Calculations on RuCuAl2 (space group P4/mmm) with DFT-r2SCAN yield a N(E) within ~0.4 eV of EF of 0.274 states/eV per atom.
With DFT-PBEsol, we obtain for a F_C center in TaMoCN (space group R3m, rhombohedral) (sublattice concentration 1/7) a N(E) within ~0.4 eV of EF of 0.384 states/eV per atom.
Calculations on Ga3AlN3As (space group P3m1, trigonal) with revPBE yield a N(E) within ~0.4 eV of EF of 0.138 states/eV per atom.
With DFT-PBEsol, we obtain for a neutral v_La center in LaCrAsS (space group P4/nmm, tetragonal) (32 atoms/cell) a N(E) within ~0.4 eV of EF of 0.460 states/eV per atom, a net spin magnetisation per cell of 0.000 Bohr magnetons and a maximum site-projected spin moment of 2.789 Bohr magnetons.
With DFT-PBEsol, we obtain for a Zn_Ni center in MnFeNi6 (space group Fm-3m, cubic) (sublattice concentration 1/24) a N(E) within ~0.4 eV of EF of 0.831 states/eV per atom, a spin polarization around the Fermi energy of -23.54 %, a net spin magnetisation per cell of 37.92 Bohr magnetons and a maximum site-projected spin moment of 3.077 Bohr magnetons.
Calculations on the (10-10) face of WN (space group P63mc, hexagonal) (10.1-Å-thick slab) with DFT (LDA) yield a N(E) within ~0.4 eV of EF of 0.625 states/eV per atom.
Calculations on Pt substituting for Ni in FeNi4 (space group C2/m) (1 in 24) with DFT-r2SCAN yield a N(E) within ~0.4 eV of EF of 0.940 states/eV per atom, a spin polarization around the Fermi energy of -69.58 %, a net spin magnetisation per cell of 35.34 Bohr magnetons and a maximum site-projected spin moment of 3.156 Bohr magnetons.
With PBE+D3(BJ), we obtain for a neutral Mo_i center in TaWMo2Se8 (space group Pmm2, orthorhombic) (24 atoms/cell) (remark: doubtful) a N(E) within ~0.4 eV of EF of 0.479 states/eV per atom.
With DFT-PBEsol, we obtain for Zn substituting for Pt in Ru3Pt (space group Pmm2) (25% Zn) a N(E) within ~0.4 eV of EF of 0.998 states/eV per atom.
Calculations on YRu3Al2 (space group P6/mmm, hexagonal) with DFT-PBEsol (remark: doubtful: the average over energy may be far from the value at the Fermi level itself, and can even change the other way) yield a N(E) within ~0.4 eV of EF of 1.106 states/eV per atom.
Calculations on an In_Si center (site 1 of 5) in Co2Ni2Si7Ge (space group Fmm2, orthorhombic) (sublattice concentration 1/14) with DFT-PBEsol yield a N(E) within ~0.4 eV of EF of 0.269 states/eV per atom.
With DFT (LDA), we obtain for a P_Se center in PdTeSe (space group P3m1, trigonal) (11.1% P-doped) a N(E) within ~0.4 eV of EF of 0.431 states/eV per atom.
Calculations on a K_La center in LaPd2Sb2 (space group P4/nmm, tetragonal) (sublattice concentration 1/6) with DFT-r2SCAN yield a N(E) within ~0.4 eV of EF of 0.386 states/eV per atom.
Calculations on a Nb_W center in bcc W (sublattice concentration 1/32) with DFT-PBE yield a N(E) within ~0.4 eV of EF of 0.447 states/eV per atom.
With DFT-PBE, we obtain for a neutral O_i center in Sn (space group Fm-3m, cubic) (27 atoms/cell) (remark: doubtful) a N(E) within ~0.4 eV of EF of 0.585 states/eV per atom.
With DFT-r2SCAN, we obtain for B substituting for C (next to 6 Ti) in WTi3C4 (space group R-3m) (25% B) a N(E) within ~0.4 eV of EF of 0.348 states/eV per atom.
Calculations on WMoAl10 (space group P312, trigonal) with PW91 yield a N(E) within ~0.4 eV of EF of 0.185 states/eV per atom.
With DFT-PBE, we obtain for a neutral Cu interstitial in GeSi2C2Sn (space group P3m1) (24-atom cell) a N(E) within ~0.4 eV of EF of 0.171 states/eV per atom.
With DFT-PBEsol, we obtain for Zr3CuPd3Si2 (space group P-62m, hexagonal) a N(E) within ~0.4 eV of EF of 0.540 states/eV per atom and a mixing energy relative to Zr3Cu4Si2 and Zr3Pd4Si2 in the P31m structure of -57.24 meV per atom.
With GFN1-xTB (tight binding), we obtain for Si2CGe (space group P63mc, hexagonal) a N(E) within ~0.4 eV of EF of 0.131 states/eV per atom.
With PW91, we obtain for Li2CdPd (space group Fm-3m) a N(E) within ~0.4 eV of EF of 0.320 states/eV per atom.
With DFT-PBE, we obtain for In2BAs3 (space group P3m1, trigonal) (+3% biaxial strain in the (0001) plane, indexed on the ordered cell) a N(E) within ~0.4 eV of EF of 0.087 states/eV per atom.
With DFT-PBE, we obtain for NiIr (space group P4/mmm) a N(E) within ~0.4 eV of EF of 1.421 states/eV per atom, a VRH shear modulus G of 130.2 GPa, a VRH-averaged elastic modulus E of 337.2 GPa, a polycrystalline Poisson's ratio ν (Hill average) of 0.295, a longitudinal wave velocity of the polycrystalline aggregate of 5.232 km s⁻¹ and a S-wave velocity of the polycrystalline material of 2.824 km s⁻¹.
Calculations on P substituting for Si (site 6 of 8) in SnSi2 (space group Cm) (12.5% P) with DFT-PBE yield a N(E) within ~0.4 eV of EF of 0.167 states/eV per atom.
Calculations on a neutral v_Ge center (site 1 of 7) in SnGe7 (space group R3m, rhombohedral) (32 atoms/cell) with DFT-PBE yield a N(E) within ~0.4 eV of EF of 0.181 states/eV per atom.
Calculations on a nanosheet of Hf3TaS3Se5 with DFT-PBE (remark: doubtful) yield a N(E) within ~0.4 eV of EF of 0.251 states/eV per atom.
Calculations on a neutral Si_C center in CSi7 (space group P1, triclinic) ((001) biaxial strain ε = -0.75% (indexed on the ordered crystal's axes), 32 atoms per cell) with DFT (LDA) yield a N(E) within ~0.4 eV of EF of 0.064 states/eV per atom.
Calculations on TaNbCo4 (space group F-43m, cubic) with DFT-PBEsol yield a N(E) within ~0.4 eV of EF of 1.453 states/eV per atom and a spin polarization around the Fermi energy of -5.21 %.
Calculations on a neutral H_i center in cubic Laves phase LuAl2 (24 atoms/cell) with DFT-r2SCAN yield a N(E) within ~0.4 eV of EF of 0.417 states/eV per atom.
With MS2, we obtain for a Sb_Pb center in TaPbS2 (space group P63/mmc, hexagonal) (sublattice concentration 1/8) (remark: doubtful) a N(E) within ~0.4 eV of EF of 0.336 states/eV per atom.
Calculations on a neutral v_La center in La2Al2I (space group P63/mmc, hexagonal) (30 atoms/cell) with DFT-PBEsol yield a N(E) within ~0.4 eV of EF of 0.556 states/eV per atom.
With r2SCAN+D3(BJ)-ATM, we obtain for P substituting for S (site 4 of 4) in Mo3NbS8 (space group P-6m2) (12.5% P) (remark: doubtful) a N(E) within ~0.4 eV of EF of 0.363 states/eV per atom.